DFT results

PbSi7C4Ge4 (P3m1)
functional: DFT (PBE)
remark: doubtful: it includes the strain energy of another functional's geometry
formation energy: 0.29 eV per atom

trigonal Mo₃SSe₅ (P3m1, trigonal)
functional: PW91
remark: doubtful: it includes the strain energy of another functional's geometry
formation energy: -0.48 eV per atom

orthorhombic Ni₅AgSn₂ (Amm2, orthorhombic)
functional: PET-OMat-S (machine-learned potential)
formation energy: -0.07 eV per atom

hexagonal LaAg₂ (P6/mmm, hexagonal)
functional: DFT (PBEsol)
formation energy: -0.27 eV per atom

rhombohedral ordered LiTa₀.₅Nb₀.₅O₃ (R3̄, rhombohedral)
functional: DFT (PBE)
remark: doubtful: it includes the strain energy of another functional's geometry
formation energy: -2.66 eV per atom

InGaBiF (P63mc)
functional: SevenNet-l3i5 (machine-learned potential)
remark: doubtful: it includes the strain energy of another functional's geometry
formation energy: -0.54 eV per atom

orthorhombic HfW₃O₈ (Immm, orthorhombic)
functional: DFT (LDA)
remark: doubtful: it includes the strain energy of another functional's geometry
formation energy: -2.59 eV per atom

trigonal TiWN₂ (P3m1, trigonal)
functional: DFT (PBE)
remark: doubtful: it includes the strain energy of another functional's geometry
formation energy: -0.72 eV per atom